Formula & Case & Theory & Remark & Result \\
\hline
As in place of one Ru atom 3.0 Å below the Ru(10-10) surface & - & r2SCAN+rVV10 on rescaled rev-vdW-DF2 geometries & the same calculation in rev-vdW-DF2 missed its lab check on pure metals & substitution energy (As taken from gaseous AsH3 minus 3/2 H2, Ru returned to solid Ru) 0.48 eV; segregation energy (from the like site 4.6 Å deep, negative if this site is favored) 0.23 eV \\
Ga_Si in δ-Ni2Si(100) (Ni termination, depth 3.5 Å) & cell edges b₀ < a₀ < c₀ & rev-vdW-DF2 & this method missed its lab check on pure metals; the clean slab may be magnetic & substitution energy (Ga taken from gaseous GaH3 minus 3/2 H2, Si returned to solid Si) -0.91 eV \\
Si-terminated tetragonal MoSi2(112) with one Mo atom 3.1 Å below the surface replaced by O & optimized geometry has O off its nominal site & r2SCAN+rVV10 on rescaled rev-vdW-DF2 geometries & the same calculation in rev-vdW-DF2 missed its lab check on pure metals & substitution energy (O taken from gaseous H2O minus H2, Mo returned to solid Mo) 3.17 eV; segregation energy (from the like site 5.0 Å deep, negative if this site is favored) -0.87 eV \\
CoSi(100) slab with one As atom substituted at the Co site 0.9 Å below its Co/Si-terminated surface & optimized geometry has As off its nominal site & r2SCAN+rVV10 on rescaled rev-vdW-DF2 geometries & the same calculation in rev-vdW-DF2 missed its lab check on pure metals; the slab may have a lower magnetic state; the clean slab may be magnetic & substitution energy (As taken from gaseous AsH3 minus 3/2 H2, Co returned to ferromagnetic solid Co) -0.54 eV \\
Al-terminated RuAl(100) with one Ru atom 1.3 Å below the surface replaced by Si & - & RPBE on rescaled rev-vdW-DF2 geometries & the same calculation in rev-vdW-DF2 missed its lab check on pure metals & substitution energy (Si taken from solid Si, Ru returned to solid Ru) 1.46 eV; segregation energy (from the like site 4.3 Å deep, negative if this site is favored) 0.74 eV \\
substitutional Ir on the Ta site in amorphous Ta4N & sample mean, one value per site & DFT-r2SCAN & not checked against measurements; a learned potential made the glass & substitution energy (against bulk Ir and bulk Ta) -0.15 eV \\
Cl in place of one Ni atom in the top plane of the ferromagnetic Ni(111) surface & optimized geometry has Cl off its nominal site & rev-vdW-DF2 & this method missed its lab check on pure metals; metastable, as the impurity lies lower away from the site & substitution energy (Cl taken from gaseous HCl minus ½ H2, Ni returned to ferromagnetic solid Ni) -0.41 eV; segregation energy (from the like site 4.0 Å deep, negative if this site is favored) -3.31 eV \\
Mg in place of one Rh atom 2.3 Å below the Al/Rh-terminated RhAl(110) surface & - & r2SCAN+rVV10 on rescaled rev-vdW-DF2 geometries & the same calculation in rev-vdW-DF2 missed its lab check on pure metals & substitution energy (Mg taken from solid Mg, Rh returned to solid Rh) 2.09 eV; segregation energy (from the like site 4.3 Å deep, negative if this site is favored) -0.81 eV \\